First-principles data

Task: estimate the r2SCAN+D3(BJ)+SOC result for Ti3Pt (Pm-3n).
Answer: density of states within about 0.4 eV of the Fermi energy 1.131 states/eV per atom

Task: estimate the DFT (PBEsol) result for orthorhombic Zr₃NbHf₂GeSi₂ (Amm2) (remark: doubtful: the cell and its end members may not have kept one structure).
Answer: alloy formation enthalpy from the P6̄2m parent compounds Hf₃Zr₃GeSi₂ and Nb₃Zr₃GeSi₂ -10.87 meV atom⁻¹

Q: What does HSE06 hybrid DFT give for monoclinic MoYN₃ (P2₁/m)?
A: The shortest interatomic distance is 1.754 Å.

Q: What does HSE06 hybrid DFT give for the (112̄0) rhombohedral ordered Cd₀.₈Zn₀.₂Se surface (R3m) (6.3 Å thick)?
A: The mean distance to the closest neighbouring atom is 2.551 Å, the vertical distance between the film's topmost and bottommost nuclei is 4.669 Å and the shortest interatomic distance is 2.396 Å.

Q: What does DFT (PBEsol) give for a neutral Ga vacancy (site 2 of 3) in In2Ga5As2Sb5 (Imm2) (28-atom cell, from the pure elements) (remark: doubtful)?
A: The formation energy E_f is 2.37 eV.

Task: estimate the HSE06+D3 result for monoclinic TiZrHf₂Se₈ (C2/m).
Answer: ρ 6.096 g/cm³, mean distance to the closest neighbouring atom 2.607 Å, a-axis lattice constant 12.82 Å, b 7.405 Å, lattice parameter c 7.763 Å and ∠(a, c) of the conventional cell 123.5 degrees

Task: estimate the TM result for Fe2HfSi2 (Pbcm).
Answer: total magnetic moment per atom 0.25 Bohr magnetons per atom

Q: What does PET-OMAD-S (machine-learned potential) give for triclinic Ga₃AlIn₂As₄Sb₂ (P1)?
A: The volume is 26.4 Å³/atom.